compound  space group  functional  fractional change in magnetic moment per fractional change in volume  B [GPa]
Ta5WRu4  P4/mmm  r2SCAN meta-GGA  3.83  261
CrMn3N  Pmn2_1  r2SCAN meta-GGA  0.94  89.3
Ni5Pt2  C2/c  r2SCAN meta-GGA  0.72  214
Sc3CoCu2  Cmmm  r2SCAN meta-GGA  1.90  94.9
Nb5VPt2  P-4m2  r2SCAN meta-GGA  2.92  210
CrRh4Al3  Pmmm  r2SCAN meta-GGA  0.66  207
Cr2TaTe6  C2/m  r2SCAN+rVV10  0.46  28.4
Cr6GaAl  Pm-3  r2SCAN meta-GGA  0.99  90.2
CuZnCr4Te8  F-43m  r2SCAN+rVV10  0.63  62.4
TiMnRuSi  F-43m  r2SCAN meta-GGA  2.14  225
Ti5Co6In  Cmmm  r2SCAN meta-GGA  1.90  160
ZnPtTaO6  P4_2nm  r2SCAN meta-GGA  0.41  205
La4Ti9Si4O30  C2/m  r2SCAN+U  0.31  147
FeAu  P4/mmm  r2SCAN meta-GGA  0.38  157
Cr4SnGeC2  P-6m2  r2SCAN meta-GGA  1.24  128
Sc2MgFe  P4/mmm  r2SCAN meta-GGA  1.45  55.0